## InGaZnO4 in the amorphous phase, In atom (neighbours O at 2.10, 2.13, 2.17, 2.20 and 2.28 Å; nearest metal Zn at 3.08 Å; 5.01 Å from the defect) at an O vacancy (charge +1; the missing O was bonded to 2 In and 1 Ga; nearest metals In at 1.7 Å, Ga at 1.9 Å, In at 2.3 Å, Ga at 3.7 Å and Ga at 3.7 Å)
HSE06 on r²SCAN geometries results
remark: a learned potential made the glass; this form is never the stable one in HSE06
s-projected atomic spin population (PAW sphere): 0.002 electrons
p-projected spin density integrated over the atomic PAW sphere: 0.001 electrons
spin-up minus spin-down d occupation in the atom's PAW sphere: 0.001 electrons